Calculated properties

Crystal & Case & Method & Remark & Result \\
\hline
clean Si(001)-2×1 & reaction C2H2(g) → C2H2* (addition to dangling bonds; one C atom bonds to each site) at neighbouring atoms of two dimers in one row (bare Si and bare Si), 2.36 nm² cell & rev-vdW-DF2//r2SCAN+rVV10 & r2SCAN+rVV10 missed its lab check on barriers; a barrierless path may exist; a higher saddle may lie on the way; a state with two lone dangling bonds may have a lower, spin-polarized form; other bonds change too; the saddle may be that of another motion & ΔE‡ (from the start of the path) 0.64 eV; saddle-point energy relative to the separated reactants -0.54 eV; reverse barrier 1.98 eV \\
planar-constrained hexagonal h-GaN with 8.33% of the cations replaced by Yb & fully relaxed, single Ga44Yb4N48 SQS & PBEsol & not checked against measurements & a-axis lattice constant 3.364 Å; lattice parameter c 4.698 Å \\